Computed values

formula	space group	functional	remark	E$_{f}$ [eV per atom]
SrCoCu4	P-6m2	DFT-PBEsol	-	0.1
HfNbS3Te	P3m1	DFT (LDA)	doubtful: it includes the strain energy of another functional's geometry	-1.2